Calculated properties

We ran DFT (r2SCAN) on a Ga atom (bonded to 4 O and 1 H; to 5 O without the defect; 1.82 Å from the defect) at an O vacancy holding two H (charge 0; as two H on metals; the missing O was bonded to 1 In and 2 Ga; nearest metals Ga at 2.0 Å, Ga at 2.0 Å, In at 2.4 Å, Zn at 2.9 Å and Zn at 3.0 Å) in amorphous InGaZnO4 (remark: not checked against measurements; a learned potential made the glass; with the core hole its sign may differ) and found that its initial-state Ga 1s binding-energy shift (relative to its element's mean in the defect-free film) is 0.20 eV and its initial-state Ga 1s binding-energy shift (relative to the same atom without the defect) is 0.63 eV.